{"compound": "reaction N(CH3)2* + HI* → HN(CH3)2* + I* on W(110)", "method": "rev-vdW-DF2", "d_TS(I-H), breaking bond [Å]": 1.73, "forming N-H bond distance at the TS [Å]": 2.18, "absolute value of the transition-state imaginary frequency, frozen slab [cm^-1]": 378, "net atomic Bader charges summed over the adsorbate in the transition state [e]": -0.47, "ZPE difference between transition state and initial state [eV]": 0.00}
{"compound": "the reaction HI* + Cl* → HCl* + I* on Ru(0001) precovered with 7.9 Cl per nm²", "system": "1.02 nm² cell", "method": "rev-vdW-DF2", "remark": "the barrier may be too high, as the path starts above the reactants' lowest state", "d_TS(I-H), breaking bond [Å]": 1.81, "forming H-Cl bond distance at the TS [Å]": 1.68, "absolute value of the transition-state imaginary frequency, frozen slab [cm^-1]": 136, "net atomic Bader charges summed over the adsorbate in the transition state [e]": -0.23, "ZPE difference between transition state and initial state [eV]": -0.03}
{"compound": "the reaction HI* + Cl* → HCl* + I* on Mo(110) precovered with 8.9 Cl per nm²", "system": "1.12 nm² cell", "method": "rev-vdW-DF2", "d_TS(I-H), breaking bond [Å]": 1.99, "forming H-Cl bond distance at the TS [Å]": 1.49, "absolute value of the transition-state imaginary frequency, frozen slab [cm^-1]": 78, "net atomic Bader charges summed over the adsorbate in the transition state [e]": -0.58, "ZPE difference between transition state and initial state [eV]": -0.03}
{"compound": "decomposition of the HI adsorbate to H and I adatoms on mixed Al/Rh-terminated RhAl(110)", "method": "rev-vdW-DF2", "remark": "the saddle is mainly another motion than the bond's breaking", "d_TS(I-H), breaking bond [Å]": 1.66, "absolute value of the transition-state imaginary frequency, frozen slab [cm^-1]": 26, "net atomic Bader charges summed over the adsorbate in the transition state [e]": 0.12, "ZPE difference between transition state and initial state [eV]": -0.01}